BeLi in Fd-3m by r²SCAN => net magnetization 0.00 μB per atom
Mo3Nb2Ta in P-3m1 by r²SCAN => modulus of elasticity in shear 78 GPa, Young's modulus of elasticity 211 GPa
GdLiO6Ti2 in Cmc21 by r²SCAN => modulus of elasticity in shear 70 GPa, Young's modulus of elasticity 181 GPa
Pt3Ti5 in P63/mcm, (0001)-oriented surface by r²SCAN => surface energy per unit area 1.92 J/m^2
Se4Y3 in Cmmm by r²SCAN => modulus of elasticity in shear 38 GPa, Young's modulus of elasticity 94 GPa
Ba5Nb2O9 in P63/mmc by r²SCAN => maximum on-site magnetic moment 0.03 μB, magnetisation μ_0M 0.00 T
LuHfN2 in P4/nmm, no spin by r²SCAN => density 12.87 g/cm3, cohesive energy E_c 7.06 eV/atom, electronic density of states at the Fermi level N(E_F) 0.207 per eV per atom
ordered ZnSb0.5As0.5 in Pca21 by r2SCAN+rVV10 => density 6.32 g/cm3, E_hull (compound itself excluded from the hull) 28 meV atom⁻¹, cohesive energy E_c 2.42 eV/atom
Mo3Si3Tc2 in Fmmm by r²SCAN => net magnetization 0.00 μB per atom
AlNb12Sb2Sn in Fm-3 by r²SCAN => net magnetization 0.00 μB per atom
Ag2CdNiO4 in P2/c, temperature: 300 by Boltzmann equation in PET-MAD, on a structure that the potential relaxed and DFT didn't => average κ_L at 300 K (MLIP, BTE) 6.37 W m-1 K-1, phonon thermal conductivity in the direction of highest conductivity at 300 K from Boltzmann transport calculations with an ML potential 11.07 W m-1 K-1, Boltzmann-transport lattice thermal conductivity κ_l along the poorest-conducting direction at 300 K from a machine-learned force field 3.51 W m-1 K-1, κ_L anisotropy (max/min) at 300 K from the phonon BTE with an ML potential 3.15, mean phonon thermal conductivity κ_ph at 300 K for isotopically pure material (Boltzmann transport, machine-learned force field) 6.44 W m-1 K-1, mean frequency-normalised phonon linewidth at 300 K from MLIP-based Boltzmann transport 1.99 %
ordered Ba0.25Sr0.75BeSi in P-3m1, (10-14)-oriented surface by r²SCAN => work function Φ 3.03 eV